DFT results

| crystal | symmetry | method | result |
|---|---|---|---|
| Ta₆CN₂(213̄0) | P312 | DFT (PBEsol) | γ_surf 3.47 J m⁻² |
| WIr6 | P63/m | DFT (r2SCAN) | net magnetic moment μ 0.00 Bohr magnetons per atom |
| AlZnAsS(112̄0) | R3m | r2SCAN+rVV10 | γ_surf 0.79 J m⁻² |
| W₂TeSe₃ | P6₃/mmc | DFT (r2SCAN) | average volume per atom 23.2 Å^3/atom |